orthorhombic Gd₂Si₂O₇ in Pnma, No. 62, (1 0 0) slab, terminated by 2 O, with Si beneath, from the bulk band edges | DFT-HSE06 | E_vac − E_VBM: 8.99 eV
Ge2MoO6 in C2/c, (100) surface, ending in half a plane of O over Ge, half a plane of O and O, from the bulk band edges | DFT-HSE06 | E_vac − E_VBM: 6.92 eV
K2PdSe2 in Immm, (011) surface, ending in K over Se, from the bulk band edges | r2SCAN+rVV10 | E_vac − E_VBM: 3.66 eV
Ba₂VS₄ in P2₁/m, No. 11, (0 1 0) slab, terminated by half a plane of S, with Ba₂VS₂ and 2 S beneath, from the bulk band edges | r2SCAN+rVV10 | E_vac − E_VBM: 4.33 eV
Sr₃ZnPtO₆ in R3̄c, No. 167, (101̄1) slab, Sr-terminated, with O beneath, from the bulk band edges | DFT-HSE06 | E_vac − E_VBM: 4.67 eV
RuGa₃ in P4₂/mnm, No. 136, (1 1 1) slab, Ga-terminated, with 2 Ga beneath, from the bulk band edges | DFT-HSE06 | E_vac − E_VBM: 4.74 eV
Cu₃VTe₃Se in R3m, No. 160, (112̄0) slab, terminated by half a plane of Cu₂Te₂, with CuVTeSe beneath, from the bulk band edges | DFT-r2SCAN | E_vac − E_VBM: 4.37 eV
Ce(HCO₂)₃ in R3m, No. 160, (112̄0) slab, O-terminated, with H, C and O beneath, from the bulk band edges | r2SCAN+U | E_vac − E_VBM: 4.87 eV